DFT results

tetradymite-type Bi2Te2Se [R-3m, no. 166], +3% uniaxial strain along [11-20] | r2SCAN+D3(BJ) | calculated lowest direct bandgap: 0.382 eV [experimental value: unstrained Bi2Te2Se (R-3m): band gap 0.3 eV]